Computed values

Ac₆O₅I₆ [Pmm2] by r2SCAN+rVV10 => volume per atom 29.5 Å³ per atom
PdBaSe [Cmcm] by r2SCANh => volume per atom 27.8 Å³ per atom
MoBi₂₃As₇Te₂₄Se [Cm] by r2SCAN+rVV10 => volume per atom 33.3 Å³ per atom
Pd3S [Cmcm] by r2SCAN-L => volume per atom 16.2 Å³ per atom
Zn8Ti6V6N9 [P-3] by r²SCAN => volume per atom 11.2 Å³ per atom
Ni2CuGa [I4/mmm] by PBEsol => volume per atom 11.2 Å³ per atom
FeNbSi₂ [Pbam] by r²SCAN => volume per atom 13.1 Å³ per atom
La₂₄RaAs₂₃ [P4/nnc] by r2SCAN+rVV10 => volume per atom 26.7 Å³ per atom